First-principles data

compound  space group  theory  remark  enthalpy of mixing ΔH_mix from the I4/mmm end members Sn2Pb3SeTe4 and Sn2Cd3SeTe4 [meV atom⁻¹]
Pb2CdSn2SeTe4  Amm2  mBEEF  doubtful: it includes the strain energy of another functional's geometry  1.235